First-principles data

Crystal, Symmetry, Case, Theory, Result
BiScO4, Cmmm, "(010) surface, ending in O over BiScO2", DFT (r2SCAN), "shift of the outer O atoms toward the vacuum, relative to the slab midplane 0.04 angstrom"
CaNiGa2, Cmcm, "(100) surface, ending in CaNiGa2 over CaNiGa2", DFT (r2SCAN), "shift of the outer Ca atoms toward the vacuum, relative to the slab midplane -0.02 angstrom; shift of the outer Ni atoms toward the vacuum, relative to the slab midplane -0.14 angstrom; shift of the outer Ga atoms toward the vacuum, relative to the slab midplane 0.04 angstrom"
tetragonal GdRu2Ge2 (101) surface, I4/mmm, "outermost layer Ge, subsurface Ru", DFT (r2SCAN), "shift of the outer Ge atoms toward the vacuum, relative to the slab midplane 0.02 angstrom"
cubic GdB6 (111) surface, Pm-3m, "outermost layer 3 B, subsurface Gd", DFT (r2SCAN), "shift of the outer B atoms toward the vacuum, relative to the slab midplane -0.12 angstrom"